[EAM (force field)] CoMo3 (Immm), +1% uniaxial strain along [001]: cell volume per atom = 15 Å³/atom
[MACE-MPA-0 (machine-learned potential)] SnTi4C2Se (P-6m2) (remark: without LO-TO splitting): highest-frequency Γ mode without LO–TO splitting = 509 cm-1
[r2SCAN meta-GGA] CuGaSTe (I212121) (remark: without LO-TO splitting): highest-frequency Γ mode without LO–TO splitting = 302 cm-1
[GFN1-xTB (tight binding)] Ga2InP3 (P3m1), under biaxial strain of -1.6% in the (0001) plane: strain energy Es = 5.512 meV atom⁻¹, avg. in-plane stress (+ = tension) = -2.422 GPa
[r2SCAN meta-GGA] VPt (P21/m): mean bond length between the Pt site and its 12 nearest neighbours = 2.712 angstrom
[DFT (PBEsol)] AlScN2 (C2/m): formation energy from the elements = -1.6 eV/atom
[HSE06+D3] Li2HfCl6 (R-3), -3% uniaxial strain along [11-20], other dimensions held: average nearest-neighbor distance = 2.449 angstrom, shortest bond length from Cl to its first coordination sphere = 2.431 angstrom, largest Cl–ligand distance in the first coordination shell = 2.548 angstrom
[DFT (PBEsol)] TiHf3CN3 (Pmmm): cell volume per atom = 11 Å³/atom
[vdW-DF] AlRbCs2F6 (Fm-3m): cell volume per atom = 20 Å³/atom
[TASK] F (R-3m): calculated band gap = 3.9 eV
[r2SCAN+rVV10] Al2NiRu (Fm-3m): cell volume per atom = 12 Å³/atom
[PET-MAD-S 1.6 (machine-learned potential)] Ir2RuW (Cmcm): bulk modulus = 281 GPa
[HSE06 hybrid DFT] SrMnRhAs2 (F222) (remark: doubtful: it relaxed to a cell whose proportions differ from the given one's by over 8%): cell volume per atom = 20 Å³/atom
[DFT-LDA] AlGaIn2P4 (Cm), under biaxial strain of -1.2% in the (100) plane: strain energy Es = 3.609 meV atom⁻¹, avg. in-plane stress (+ = tension) = -2.070 GPa
[HSE06 hybrid DFT] VMoC2 (P63/mmc): calculated band gap = 0.0 eV
[DFT (PBEsol)] AlCu2Ir (I4/mmm) (remark: without LO-TO splitting): highest-frequency Γ mode without LO–TO splitting = 296 cm-1
[HISS] L12 Al3Zr (Pm-3m), pressurized to 12 GPa: near-Fermi-level density of states (DOS, window half-width ≈ 0.2 eV) = 0.403 states/eV per atom, average electron speed at the Fermi level = 7.836 10⁵ m/s
[WC] GeSi6C (P3m1), (0001) in-plane biaxial strain of +1.5%, no out-of-plane cell relaxation: near-Fermi-level density of states (DOS, window half-width ≈ 0.2 eV) = 0.090 states/eV per atom
[HSE06 hybrid DFT] Bi2TmO4Br (P4/mmm), under biaxial strain of +0.75% in the (001) plane: magnetization M = 0.2 μB/atom
[DFT (PBEsol)] Al2GaSb3 (I-4m2), pressurized to 1.5 GPa: lowest optical phonon frequency at Γ (imaginary shown as negative) = 52.70 cm-1, average κL at 300 K = 30.04 W m⁻¹ K⁻¹, κL perpendicular to c at 300 K = 31.28 W m⁻¹ K⁻¹, lattice thermal conductivity (κxx + κyy + κzz)/3 at 300 K with one isotope per element = 30.71 W m⁻¹ K⁻¹
[DFT (PBEsol)] GaV4SiN2 (P-6m2): near-Fermi-level density of states (DOS, window half-width ≈ 0.2 eV) = 0.833 states/eV per atom, VRH shear modulus G = 108.8 GPa, aggregate Young's modulus Y (VRH) = 277.0 GPa, stiffness matrix element C11 = 305.2 GPa, stiffness matrix element C12 = 113.0 GPa, stiffness matrix element C13 = 167.2 GPa
[DFT-LDA] Ba3SrMg2P4 (Cm) (remark: doubtful: it includes the strain energy of another functional's geometry): mixing energy relative to Ba2MgP2 and Sr2MgP2 in the Cmc21 structure = -6.434 meV atom⁻¹
[HSE06 hybrid DFT] PdLa2Si (Amm2): cell volume per atom = 26 Å³/atom
[DFT (PBEsol)] tetragonal BaO2 (I4/mmm), -2% axial strain in the [100] direction: strain energy Es = 2.185 meV atom⁻¹, uniaxial stress (tension positive) = -2.010 GPa